When orthorhombic NdMnO3 (T = 300 K) is calculated with r2SCAN+U, the ω at 50% κ_ph accumulation is 66 cm⁻¹ and the ω at 90% κ_ph accumulation is 289 cm⁻¹.